DFT results

An As-site vacancy in monoclinic Al2K3As3 in P21/m (Wyckoff 2e, x = 0.67, y = 0.25, z = 0.26) was studied in r2SCAN+rVV10 with HSE06 band edges, where its transition level above valence band (+1/0) equals 1.53 eV, its transition level below conduction band (+1/0) equals 0.55 eV, its transition level above valence band (0/-1) equals 1.65 eV, its transition level below conduction band (0/-1) equals 0.44 eV, its transition level above valence band (-1/-2) equals 2.08 eV and its transition level below conduction band (-1/-2) equals 0.00 eV.
Within DD-RSH-CAM, an interstitial H atom in chalcopyrite SnMgAs2 in I-42d is found to have a transition level above valence band (+1/-1) of 1.29 eV and a transition level below conduction band (+1/-1) of 0.18 eV.
Within DD-RSH-CAM, interstitial Ag in AgNb3O8 in Ibam (remark: further charges may be stable) is found to have a transition level above valence band (+3/+1) of 0.28 eV and a transition level below conduction band (+3/+1) of 3.49 eV.
Interstitial Y in orthorhombic AlY3O6 in Cmc21 was studied in DD-RSH-CAM, where its transition level above valence band (+3/+2) equals 5.56 eV, its transition level below conduction band (+3/+2) equals 1.95 eV, its transition level above valence band (+2/+1) equals 6.16 eV, its transition level below conduction band (+2/+1) equals 1.35 eV, its transition level above valence band (+1/0) equals 6.47 eV and its transition level below conduction band (+1/0) equals 1.04 eV.
Within r2SCAN+rVV10 with HSE06 band edges, a N dopant on a Se site in cubic Sc2GeSe4 in Fd-3m is found to have a transition level above valence band (0/-1) of 0.01 eV and a transition level below conduction band (0/-1) of 1.23 eV.
A N dopant on a Se site in rhombohedral AlZnPSe in R3m was studied in r2SCAN with HSE06 band edges, where its transition level above valence band (0/-1) equals 0.09 eV and its transition level below conduction band (0/-1) equals 2.82 eV.
A Ge dopant on an As site in orthorhombic Ga2Ca5As6 in Pbam (4h site at (0.02, 0.41, 0.5)) was studied in HSE06 hybrid DFT (remark: further charges may be stable), where its transition level above valence band (+1/0) equals 0.03 eV, its transition level below conduction band (+1/0) equals 0.67 eV, its transition level above valence band (0/-1) equals 0.45 eV and its transition level below conduction band (0/-1) equals 0.25 eV.
An O-site vacancy in triclinic Bi3SbO7 in P-1 (Wyckoff site 2i, x = 0.47, y = 0.38, z = 0.18) was studied in r2SCAN with HSE06 band edges (remark: further charges may be stable), where its transition level above valence band (+2/0) equals 2.11 eV and its transition level below conduction band (+2/0) equals 1.42 eV.
Within r2SCAN with HSE06 band edges, a Zr dopant on an Er site in rhombohedral ErNaS2 in R-3m (remark: further charges may be stable; 4f levels left out) is found to have a transition level above valence band (+1/0) of 2.38 eV and a transition level below conduction band (+1/0) of 0.87 eV.
An Al dopant on a Zn site in rutile ZnF2 in P42/mnm was studied in HSE06 hybrid DFT, where its transition level above valence band (+1/0) equals 6.04 eV and its transition level below conduction band (+1/0) equals 0.11 eV.
Within HSE06 hybrid DFT, a K dopant on a Ba site in orthorhombic BaNO3Cl in Pnma (remark: further charges may be stable) is found to have a transition level above valence band (0/-1) of 0.98 eV and a transition level below conduction band (0/-1) of 3.91 eV.
S vacancy in Bi3In5S12 in C2/m (site 4i at 0.19 0 0.35) was studied in DD-RSH-CAM (remark: further charges may be stable), where its transition level above valence band (+2/0) equals 1.71 eV and its transition level below conduction band (+2/0) equals 0.53 eV.